Computed values

Compound, Space group, System, Functional, Remark, "b(⁹¹Zr) (axial hf coupling, A∥ = a + 2b) [MHz]"
monoclinic zirconia, "P21/c, #14", "Cl atom occupying an O lattice site complexed with a Sc atom occupying a Zr lattice site (ClO–ScZr), charge +1, spin 1/2, on the O site with 3 Zr at a mean 2.09 Å, about C1 symmetry, nucleus: Zr with 6 O at 2.03 to 2.28 Å and 1 Cl at 2.54 Å, 4.92 Å from the atom with the most spin", r2SCAN on HSE06 geometries, this charge is never the stable one; the isotropic part lacks core polarization; in a test radical the isotropic part was over 25% off the all-electron value, -3.51